Calculated properties

ordered Hf0.5Zr0.5O2 in Pc, No. 7, Mg–F complex (MgHf–FO), polar orthorhombic phase, Hf and Zr in alternate (001) planes, charge 0, spin 1/2, on the O site with 1 Hf and 2 Zr at a mean 2.11 Å, about C1 symmetry, nucleus: Mg with 6 O at 2.09 to 2.34 Å and 1 F at 2.28 Å, part of the defect, 2.1 Å from the atom with the most spin by HSE06 (remark: this charge is never the stable one) → ²⁵Mg nuclear quadrupole coupling constant 8.71 MHz, EFG asymmetry parameter η 0.21, integrated spin magnetization in the atom's Voronoi volume -0.005 electrons, site-projected net spin of s character (PAW sphere) -0.001 electrons, p-orbital spin population in the atom's PAW sphere -0.001 electrons
rock salt magnesium oxide, H–Na complex (H_i–Na_Mg), charge -1, spin 1/2, about C3v symmetry, nucleus: Mg with 6 O at 2.05 to 2.14 Å, 3.45 Å from the atom with the most spin, mean of 6 alike by HSE06 (remark: this charge is never the stable one) → ²⁵Mg nuclear quadrupole coupling constant -2.67 MHz, EFG asymmetry parameter η 0.07, integrated spin magnetization in the atom's Voronoi volume 0.001 electrons
α-Al2O3 in R-3c, Mg on Al's site next to Zn on Al's site, charge 0, spin 1, about C1 symmetry, nucleus: Mg with 6 O at 1.93 to 2.07 Å, part of the defect, 1.99 Å from the atom with the most spin by HSE06 → ²⁵Mg nuclear quadrupole coupling constant -4.59 MHz, EFG asymmetry parameter η 0.68, integrated spin magnetization in the atom's Voronoi volume -0.004 electrons, site-projected net spin of s character (PAW sphere) -0.002 electrons, p-orbital spin population in the atom's PAW sphere -0.001 electrons
hexagonal boron nitride, vacancy–Mg complex (VN–MgB), at the measured lattice, charge +1, spin 1/2, about Cs symmetry, nucleus: Mg with 3 N at 1.98 to 2.19 Å, part of the defect, 1.98 Å from the atom with the most spin by r2SCAN on HSE06 geometries → ²⁵Mg nuclear quadrupole coupling constant -8.04 MHz, integrated spin magnetization in the atom's Voronoi volume 0.003 electrons
tetragonal strontium titanate, H–Mg complex (H_i–Mg_Ti), charge 0, spin 1/2, about C1 symmetry, nucleus: Mg with 6 O at 1.96 to 2.09 Å and 1 H at 2.00 Å, part of the defect, 2.05 Å from the atom with the most spin by DD-PBE0 on HSE06 geometries (remark: this charge is never the stable one; some of the distortion may be the host's own) → ²⁵Mg nuclear quadrupole coupling constant -1.57 MHz, integrated spin magnetization in the atom's Voronoi volume -0.004 electrons
HfO2 (hafnium oxide) in Pca2_1, No. 29, Si–Mg complex (SiHf–MgHf), charge -3, spin 1/2, about C1 symmetry, nucleus: Mg with 6 O at 2.11 to 2.27 Å, part of the defect, 3.19 Å from the atom with the most spin by HSE06 (remark: the electron may be partly the host's own; the sign means little, as η is near 1) → ²⁵Mg nuclear quadrupole coupling constant 4.41 MHz, EFG asymmetry parameter η 0.95
wurtzite GaN in P63mc, Mg on Ga's site next to P on N's site, charge 0, spin 1/2, about C3v symmetry, nucleus: Mg with 3 N at 1.99 Å and 1 P at 2.49 Å, part of the defect, 2.49 Å from the atom with the most spin by PBEsol on HSE06 geometries → ²⁵Mg nuclear quadrupole coupling constant 20.5 MHz, integrated spin magnetization in the atom's Voronoi volume 0.045 electrons
monoclinic zirconia, Mg–C complex (MgZr–CO), charge 0, spin 1, on the O site with 3 Zr at a mean 2.09 Å, about C1 symmetry, nucleus: Mg with 6 O at 2.00 to 2.34 Å and 1 C at 2.40 Å, part of the defect, 2.4 Å from the atom with the most spin by DD-PBE0 on HSE06 geometries (remark: the sign means little, as η is near 1) → ²⁵Mg nuclear quadrupole coupling constant -3.76 MHz
4H-silicon carbide, F–Mg complex (F_i–Mg_Si), 4H polytype, charge 0, spin 1/2, on the quasi-cubic site of Si, about Cs symmetry, nucleus: Mg with 1 F at 1.79 Å, 4 C at 2.02 to 2.29 Å and 3 Si at 2.56 to 2.64 Å, part of the defect, 2.19 Å from the atom with the most spin by PBEsol on HSE06 geometries → ²⁵Mg nuclear quadrupole coupling constant -15.6 MHz, integrated spin magnetization in the atom's Voronoi volume 0.041 electrons
C (carbon) in Fd-3m, No. 227, Mg-vacancy complex (VC–MgC), charge +1, spin 3/2, about C2h symmetry, nucleus: Mg with 6 C at 2.09 to 2.10 Å, part of the defect, 2.1 Å from the atom with the most spin by HSE06 (remark: a state with opposed spins is lower; the ground state is unsure) → ²⁵Mg nuclear quadrupole coupling constant -26.7 MHz, EFG asymmetry parameter η 0.02, integrated spin magnetization in the atom's Voronoi volume 0.154 electrons, site-projected net spin of s character (PAW sphere) -0.011 electrons, p-orbital spin population in the atom's PAW sphere 0.056 electrons, integrated d spin density inside the atomic PAW sphere 0.029 electrons
w-aluminum nitride, Mg–Ca complex (MgAl–CaAl), charge -1, spin 1/2, about Cs symmetry, nucleus: Mg with 4 N at 2.00 to 2.08 Å, part of the defect, 2.08 Å from the atom with the most spin by r2SCAN on HSE06 geometries → ²⁵Mg nuclear quadrupole coupling constant 11.1 MHz, integrated spin magnetization in the atom's Voronoi volume -0.001 electrons